We ran band alignment in G0W0 (on r2SCAN's bands) on the (010) orthorhombic MgGeN<sub>2</sub> surface (Pna2<sub>1</sub>, no. 33) (atoms: as cut, against: GaN) and found that its G0W0 conduction band offset relative to GaN is 1.08 eV, its G0W0 valence band offset (hole barrier) from GaN is 0.06 eV and its limiting energy barrier from GaN calculated with one-shot GW is 0.06 eV.